DFT results

RPBE//rev-vdW-DF2 gives the reaction Ru(chd)(CO)3* → Ru(CO)3* + chd* on Ru(0001) precovered with 7.5 O per nm² (1.59 nm² cell, chd: 1,3-cyclohexadiene) (remark: only an estimate, as no saddle converged; the clean surface's value is doubtful) a ΔE_a,app (covered − clean), with gas-phase reference states of 0.74 eV.
r2SCAN+rVV10//rev-vdW-DF2 gives CO2* dissociation to CO* + O* on O/Rh(211) with an initial coverage of 15.0 O atoms/nm² (periodic surface cell of 1.07 square nanometres) (remark: the same calculation in rev-vdW-DF2 missed its lab check on clean surfaces' barriers; the barrier may be too high, as the path starts above the reactants' lowest state; the layer rearranges into a higher form than its reference, and a lower one may exist; the search may have missed a lower arrangement of the layer; the slab's lower magnetic state isn't used; it binds differently on the clean surface) a ΔE_a,app (covered − clean), with gas-phase reference states of 2.38 eV.
r2SCAN+rVV10//rev-vdW-DF2 gives the dissociation of adsorbed N2H4 into 2 adsorbed NH2 on Mo(110) at a Cp precoverage of 2.3 nm⁻² (periodic surface cell of 1.75 square nanometres) (remark: the same calculation in rev-vdW-DF2 missed its lab check on clean surfaces' barriers; the clean surface's cell may differ in width) a ΔE_a,app (covered − clean), with gas-phase reference states of 0.43 eV.
r2SCAN+rVV10//rev-vdW-DF2 predicts that the reaction H2* → 2 H* on Ir(111) precovered with 2.5 (MeCp) per nm² (1.61 nm² cell) (remark: the same calculation in rev-vdW-DF2 missed its lab check on clean surfaces' barriers; the saddle is mainly another motion than the bond's breaking; the clean surface's cell may differ in width; the clean surface's value is doubtful) has a ΔE_a,app (covered − clean), with gas-phase reference states of 0.25 eV.
rev-vdW-DF2 gives the reaction Al(C2H5)3* → Al(C2H5)2* + C2H5* on Al-terminated θ-CuAl2(001) precovered with 1.1 dmap per nm² (1.83 nm² cell, dmap: 1-dimethylamino-2-propoxide) (remark: this method missed its lab check on clean surfaces' barriers; the saddle has no imaginary mode on a rigid slab; the saddle is mainly another motion than the bond's breaking; the clean surface's cell may differ in width) a ΔE_a,app (covered − clean), with gas-phase reference states of 0.01 eV.
rev-vdW-DF2 predicts that the reaction Ni(iPr-amd)2* → Ni(CH3CH(CH2)NC(CH3)NCH(CH3)CH3)(iPr-amd)* + H* on Al/Ni-terminated NiAl(110) precovered with 0.6 iPr-amd per nm² (1.64 nm² cell, iPr-amd: N,N'-diisopropylacetamidinate) (remark: this method missed its lab check on clean surfaces' barriers; the clean surface was searched harder than the layer) has a ΔE_a,app (covered − clean), with gas-phase reference states of 0.44 eV.
r2SCAN+rVV10//rev-vdW-DF2 predicts that the reaction SiHCl3* → SiCl3* + H* on Co/Si-terminated CoSi(100) precovered with 7.7 O per nm² (1.17 nm² cell) (remark: the same calculation in rev-vdW-DF2 missed its lab check on clean surfaces' barriers; the layer has a lower arrangement that the search missed; the surface itself rearranges; the energy of spin polarization is rev-vdW-DF2's; counts from the reactant's rearranged layer; the barrier may be too low, as DFT didn't follow the whole path; the slab's lower magnetic state isn't used; it binds differently on the clean surface; the clean surface's value is doubtful) has a ΔE_a,app (covered − clean), with gas-phase reference states of 0.60 eV.
r2SCAN+rVV10//rev-vdW-DF2 predicts that the reaction Mo((CH3)3CN)2(N(CH3)2)2* → Mo((CH3)3CN)(N(CH3)2)2* + (CH3)3CN* on Si-terminated tetragonal MoSi2(112) precovered with 15.7 Si per nm² (periodic surface cell of 1.65 square nanometres) (remark: the same calculation in rev-vdW-DF2 missed its lab check on clean surfaces' barriers; the surface itself rearranges; the layer rearranges into a lower form than its reference; the search may have missed a lower arrangement of the layer; the layer is metastable; the clean surface was searched harder than the layer; only an estimate, as no saddle converged; it binds differently on the clean surface; the clean surface's value is doubtful) has a ΔE_a,app (covered − clean), with gas-phase reference states of -0.17 eV.